Simulation summary

With DFT-r2SCAN, we obtain for wolframite-type ScNbO4 [P2/c] a percent change of axes for 1 percent of volume (a) of 0.19, a percent change of axes for 1 percent of volume (b) of 0.49 and a percent change of axes for 1 percent of volume (c) of 0.31. With DFT-r2SCAN, we obtain for B₂CLaNi₂ [I4/mmm, No. 139] an energy of formation of -0.47 eV per atom.